Q: What does r²SCAN give for LaYBi2 [P4/mmm]?
A: The average DOS within approximately ±0.2 eV of the Fermi level is 0.093 states/eV per atom, the isotropic shear modulus μ (Hill approximation) is 32.30 GPa, the E_VRH is 80.76 GPa, the elastic tensor component C11 is 95.00 GPa, the elastic tensor component C12 is 50.34 GPa and the elastic tensor component C13 is 16.13 GPa.

Task: estimate the HLE17 result for TiTaCr2C4 [R-3m] (on the lattice of ZrTaCr2C4).
Answer: average DOS within approximately ±0.2 eV of the Fermi level 0.305 states/eV per atom, degree of spin polarisation around EF 53.06 % and maximum local spin moment 2.800 Bohr magnetons

Task: estimate the HSE12 result for CuTa2Sb3 [P-4m2, #115].
Answer: average DOS within approximately ±0.2 eV of the Fermi level 0.409 states/eV per atom, isotropic shear modulus μ (Hill approximation) 85.70 GPa, E_VRH 214.1 GPa, elastic tensor component C11 206.8 GPa, elastic tensor component C12 108.4 GPa and elastic tensor component C13 95.55 GPa

Task: estimate the r²SCAN result for Na2Li2MoO4 [C2/m].
Answer: average DOS within approximately ±0.2 eV of the Fermi level 0.356 states/eV per atom, degree of spin polarisation around EF 100 % and maximum local spin moment 1.274 Bohr magnetons

Task: estimate the OFR2 result for Nb8Au [I4/mmm].
Answer: average DOS within approximately ±0.2 eV of the Fermi level 0.907 states/eV per atom

Q: What does r²SCAN give for TiTa2Ge6 [C222] (+2.4% uniaxial strain along [001], other dimensions held)?
A: The average DOS within approximately ±0.2 eV of the Fermi level is 0.268 states/eV per atom and the uniaxial stress (+ tensile, − compressive) is 8.504 GPa.

Q: What does PBEsol+SOC give for Nb7Sn [I4/mmm, #139]?
A: The average DOS within approximately ±0.2 eV of the Fermi level is 1.165 states/eV per atom.

Task: estimate the r²SCAN result for GdRu2GeC [Cmcm, #63].
Answer: average DOS within approximately ±0.2 eV of the Fermi level 0.498 states/eV per atom, degree of spin polarisation around EF -0.18 % and maximum local spin moment 6.990 Bohr magnetons

Q: What does r²SCAN give for Li4FeN2 [Immm, #71] (remark: doubtful: this method may have relaxed the cell to another structure than the given one)?
A: The average DOS within approximately ±0.2 eV of the Fermi level is 0.354 states/eV per atom, the degree of spin polarisation around EF is 61.16 %, the maximum local spin moment is 2.294 Bohr magnetons and the orbital magnetic moment of the most magnetic element is 0.058 Bohr magnetons.

Task: estimate the HSEsol result for Pd3Sn [Fm-3m, #225] (on the lattice of Cu3Sn).
Answer: average DOS within approximately ±0.2 eV of the Fermi level 0.277 states/eV per atom and average Fermi velocity 12.17 10⁵ m/s

Q: What does PBEsol+SOC give for Co3Cu5 [P4/mmm]?
A: The average DOS within approximately ±0.2 eV of the Fermi level is 0.891 states/eV per atom, the maximum local spin moment is 1.595 Bohr magnetons and the largest absolute orbital contribution to an atom's magnetic moment is 0.092 Bohr magnetons.

Q: What does r²SCAN give for Ti4CoCu3 [I4mm] (+0.8% biaxial strain in the (001) plane)?
A: The average DOS within approximately ±0.2 eV of the Fermi level is 0.826 states/eV per atom, the strain energy Es is 0.918 meV per atom and the mean biaxial stress (tension positive) is 1.208 GPa.

Q: What does WC give for SnGa2GeP4 [Fmm2, #42] (on the lattice of SnIn2GeP4)?
A: The average DOS within approximately ±0.2 eV of the Fermi level is 0.295 states/eV per atom.

Task: estimate the vdW-DF-cx result for Cu2Al3 [P-3m1, #164].
Answer: average DOS within approximately ±0.2 eV of the Fermi level 0.283 states/eV per atom

Task: estimate the r²SCAN result for Ti2FeIr2CuGa2 [P-4m2, #115] (-1.5% biaxial strain in the (001) plane).
Answer: average DOS within approximately ±0.2 eV of the Fermi level 0.375 states/eV per atom, degree of spin polarisation around EF 13.37 % and maximum local spin moment 1.943 Bohr magnetons

Q: What does TPSS give for ScCo3B2 [P6/mmm] (+2.25% shear strain between [11-20] and [0001])?
A: The average DOS within approximately ±0.2 eV of the Fermi level is 0.515 states/eV per atom.